| Crystal | Theory | Remark | Bond dissociation energy at 0 K [eV] |
|---|---|---|---|
| gas-phase bond fission of AuBr₃ yielding AuBr₂ + Br | B2GP-PLYP-D3(BJ)//ωB97X-D3(BJ) | not checked against measurements; includes a large, rough spin-orbit shift | 0.96 |